Computed values

orthorhombic Cs2TiS3 (Cmcm), (001) surface plane by DFT (r2SCAN) → surface energy 0.2 J/m2